Calculated properties

Nb<sub>2</sub>Ta<sub>2</sub>Hf<sub>4</sub>Si<sub>3</sub>Ge (space group C2) was studied in GGA-PBEsol (remark: doubtful: it relaxed to a cell whose proportions differ from the given one's by over 8%), where its formation energy equals -0.70 eV per atom.
Within GGA-PBEsol, K<sub>2</sub>HOCl (space group P2<sub>1</sub>/m) is found to have a formation energy of -1.62 eV per atom.
the calcium magnesium selenide Ca<sub>2</sub>MgSe<sub>3</sub> (space group P-3m1) was studied in SevenNet-0 (machine-learned potential), where its formation energy equals -1.74 eV per atom.
Within rSCAN, the calcium nickel ruthenium silicide CaNiRuSi<sub>2</sub> (space group I-4m2) (remark: doubtful: it includes the strain energy of another functional's geometry) is found to have a formation energy of -0.72 eV per atom.
Sc3CuIn3Si2 (space group P-62m) was studied in BEEF-vdW, where its formation energy equals -0.34 eV per atom.
Within GGA-PBEsol, Ag2InGaO4 (space group P-3m1) is found to have a formation energy of -1.14 eV per atom.
the aluminum carbide Al<sub>2</sub>C<sub>3</sub> (space group C2/m) was studied in RPA@r2SCAN, where its formation energy equals 0.56 eV per atom.
Within MS1, tantalum diantimonide (TaSb<sub>2</sub>) (space group P4/nmm) is found to have a formation energy of 0.18 eV per atom.
the Sr-Au-Zn-Ga compound SrAuZn<sub>2</sub>Ga (space group I4mm) was studied in BLYP (remark: doubtful: it includes the strain energy of another functional's geometry), where its formation energy equals -0.49 eV per atom.
Within r2SCAN+D3(BJ)-ATM, strontium indium oxide (SrIn<sub>2</sub>O<sub>4</sub>) (space group Cmcm) (remark: doubtful: it includes the strain energy of another functional's geometry) is found to have a formation energy of -2.25 eV per atom.
Ti3Ir2NiGa2Al (space group Amm2) was studied in SOGGA11, where its formation energy equals -0.79 eV per atom.
Within LDA, the niobium platinum germanide NbPt<sub>2</sub>Ge<sub>3</sub> (space group Pm) (remark: doubtful: it includes the strain energy of another functional's geometry) is found to have a formation energy of -0.35 eV per atom.
GaAlB2N4 (space group Pm) was studied in GGA-PBEsol, where its formation energy equals -0.98 eV per atom.
Within BEEF-vdW, the nickel vanadium fluoride NiVF<sub>6</sub> (space group R-3) (remark: not the ground state) is found to have a formation energy of -2.50 eV per atom.
the strontium magnesium selenide Sr<sub>2</sub>MgSe<sub>3</sub> (space group P-3m1) was studied in LDA, where its formation energy equals -1.80 eV per atom.
Fe2MnCo5Al4 (space group I4/mmm) was studied in BLYP (remark: doubtful: it includes the strain energy of another functional's geometry), where its formation energy equals -0.32 eV per atom.